| crystal | symmetry | case | method | result |
|---|---|---|---|---|
| V2MoN3 | P-6m2, #187 | spin-orbit: if heavy | phonons alone in r2SCAN, at 300 K | phonon-limited resistivity at 300 K in r2SCAN, with any correction for spin-orbit coupling 18.19 μΩ cm; mean free path of electrons at 300 K in r2SCAN, with any correction for spin-orbit coupling 8.0 nm |
| Cu3GeTa2NbO11 | C2/c, #15 | - | r2SCAN+U | volume 11.3 Å³/atom |
| KMn4As3 | P4/mmm, #123 | double counting: fixed, bands: r2scan, kelvin: 600 | r2SCAN+DMFT at 600 K with a fixed double counting | resistivity's change with a tenth of the assumed scattering rate 3 %; paramagnet's power factor at 600 K by DMFT 0.0 μW/(cm K²); paramagnet's electronic thermal conductivity at 600 K by DMFT 2.1 W/(m K) |
| K2Ba2FeNb3O12 | R3m | - | r2SCAN+U | shear modulus 86 GPa; Young's modulus 217 GPa |
| SiTeO4 | P21/m, #11 | - | r2SCAN+D4 | theoretical band gap 4.34 eV |
| Sc2SCl2 | P-3m1 | - | r2SCAN+rVV10, for the best-conducting or the mean polarisation | energy of the lowest plasmon for the best-conducting or the mean polarisation 2.88 eV |
| SrPb4Se5 | R-3m, #166 | - | AMSET without the carriers' screening of phonons (r2SCAN's bands fitted to HSE06's, with spin-orbit coupling) | mobility of electrons at 600 K by AMSET 61 cm²/(V s); peak power factor with electrons at 600 K by AMSET 2.8 μW/(cm K²); Seebeck coefficient with 10¹⁹ electrons per cm³ at 600 K by AMSET -180 μV/K; peak figure of merit with electrons at 600 K for an assumed lattice 0.15; mobility of electrons at 600 K by AMSET along the second-best axis 85 cm²/(V s); rate at which polar phonons scatter electrons in the pure crystal at 600 K 152.7 per ps |
| NaHg2GaTe4 | I-42m | - | HSE06+D3 | formation energy -0.40 eV/atom |